compound & symmetry & functional & shear modulus (Hill average) [GPa] & Young's modulus (Hill average) [GPa] & elastic constant C11 [GPa] & elastic constant C12 [GPa] & elastic constant C13 [GPa] & elastic constant C33 [GPa] \\
\hline
Li2PtPdZn4 & R-3m & MACE-MPA-0 (machine-learned potential) & 23.12 & 63.91 & 154.6 & 68.56 & 47.83 & 175.1 \\